Computed values

According to DFT (r2SCAN), Cs2HgTcBr6 in Fm-3m has a calculated electronic band gap of 0.7 eV.

According to r²SCAN with spin-orbit coupling in second variation, TlRuF6 in R-3m has a magnetocrystalline anisotropy constant K (r2SCAN) of -0.70 MJ/m³, a magnetic anisotropy energy (MAE) per magnetic atom calculated with the r²SCAN functional of -0.563 meV and a r2SCAN m_orb at the site with the largest local moment of -0.030 μ_B.

According to DFT (r2SCAN), LiGe in I4_1/a has a crystal density of 3.87 g/cm3, a formation energy with respect to competing phases of -27 meV atom⁻¹, a cohesive energy of 3.03 eV/atom and an electronic DOS g(E_F) of 0.06 per eV per atom. Experiment gives LiGe (I41/a) a density of 3.75 g/cm³.

According to DFT (r2SCAN), strontium metaphosphate (SrP2O6) in Pc has a net magnetic moment μ of 0.0 μB per atom.